Calculated properties

An S atom (bonded to H and C, and to Hf of the surface) of intact adsorbed EtSH on monoclinic HfO2 (-111) surface after fluorination (18.3 × 10¹⁴ F atoms/cm²) (adsorbate coverage of 0.76 per nm²) was studied in r²SCAN ΔSCF on r²SCAN+rVV10 geometries (remark: its lab check passed, but had no case like this; the surface is metastable, as it has a lower form; a bond of the surface opens), where its core-level S 2p3/2 binding energy (from the vacuum level of the adsorbate-free surface, calibrated to one measured line) equals 169.81 eV.

Within PBEsol ΔSCF on r²SCAN+rVV10 geometries, an S atom (bonded to H and C, and to Al of the surface) of intact adsorbed MeSH on pristine α-Al2O3(0001) (adsorbate coverage of 0.73 per nm²) (remark: its lab check passed, but had no case like this) is found to have a core-level S 2p3/2 binding energy (from the vacuum level of the adsorbate-free surface, calibrated to one measured line) of 170.13 eV.

Within RPBE ΔSCF on r²SCAN+rVV10 geometries, an S atom (in C2H5S; bonded to C, and to 3 Mo of the surface) of the adsorbed product of the step EtSH → SEt* + H* (EtSH dissociates at a bond to H) on bare Mo(110) (coverage 0.89 per nm²) (remark: its lab check passed, but had no case like this; the product may have lower forms) is found to have a core-level S 2p3/2 binding energy (from the Fermi level, calibrated to one measured line) of 162.79 eV.

An S atom (bonded to H and C, and to Si of the surface) of intact adsorbed BuSH on dried amorphous SiO2 surface with strained, exposed Si and a free OH density of 1.4 nm⁻² (adsorbate coverage of 0.69 per nm²) was studied in PBEsol ΔSCF on r²SCAN+rVV10 geometries (remark: its lab check passed, but had no case like this; one small patch, and a learned potential made the glass; the surface is metastable, as it has a lower form), where its core-level S 2p3/2 binding energy (from the vacuum level of the adsorbate-free surface, calibrated to one measured line) equals 170.75 eV.